Calculated properties

* intermetallic BaPdCuGa [R3m]: r²SCAN ΔHf -0.48 eV/atom